| Formula | Symmetry | Method | Atomic volume [Å³/atom] |
|---|---|---|---|
| tetragonal Al2Ru3Mo | P4/mmm | optPBE-vdW | 14.1 |